According to binary-encounter-Bethe (BEB) theory on G0W0 levels//ωB97X-D3(BJ), gaseous SiHF2Cl (name: chlorodifluorosilane) (remark: not checked against measurements) has a 200 eV total electron ionisation (EI) cross-section of 6.70 Å², a 500 eV total electron ionisation (EI) cross-section of 4.15 Å² and a 1000 eV total electron ionisation (EI) cross-section of 2.57 Å².

According to binary-encounter-Bethe (BEB) theory on G0W0 levels//ωB97X-D3(BJ), gaseous TiF4(CO) (name: carbonyltetrafluorotitanium) (remark: not checked against measurements) has a 200 eV total electron ionisation (EI) cross-section of 9.59 Å², a 500 eV total electron ionisation (EI) cross-section of 6.36 Å² and a 1000 eV total electron ionisation (EI) cross-section of 4.06 Å².

At the binary-encounter-Bethe (BEB) theory on G0W0 levels//ωB97X-D3(BJ) level, gaseous C5F12 (name: perfluoropentane) (remark: not checked against measurements) shows a 200 eV total electron ionisation (EI) cross-section of 19.1 Å², a 500 eV total electron ionisation (EI) cross-section of 12.9 Å² and a 1000 eV total electron ionisation (EI) cross-section of 8.29 Å².

According to binary-encounter-Bethe (BEB) theory on G0W0 levels//ωB97X-D3(BJ), gaseous BF3(thf) (name: trifluoro(tetrahydrofuran)boron) (remark: not checked against measurements) has a 200 eV total electron ionisation (EI) cross-section of 14.0 Å², a 500 eV total electron ionisation (EI) cross-section of 8.79 Å² and a 1000 eV total electron ionisation (EI) cross-section of 5.48 Å².